triclinic Al3Au6La (P1, No. 1) by DFT (r2SCAN) → imaginary part of the interband dielectric function at 0.5 eV 87, imaginary part of the interband dielectric function at 0.75 eV 56, imaginary part of the interband dielectric function at 1 eV 47, imaginary part of the interband dielectric function at 1.25 eV 35, imaginary part of the interband dielectric function at 1.5 eV 31, imaginary part of the interband dielectric function at 2 eV 20
monoclinic Ga2RuTh (P21/m, No. 11) by DFT (r2SCAN) → imaginary part of the interband dielectric function at 3 eV 18, imaginary part of the interband dielectric function at 5 eV 12
tetragonal AlAu2BaGe (P4/nmm, No. 129) by DFT (r2SCAN) → imaginary part of the interband dielectric function at 3 eV 11, imaginary part of the interband dielectric function at 5 eV 6.3
tetragonal AuRu3Y4 (P4/mmm, No. 123) by DFT (r2SCAN) → imaginary part of the interband dielectric function at 3 eV 9.6, imaginary part of the interband dielectric function at 5 eV 8.5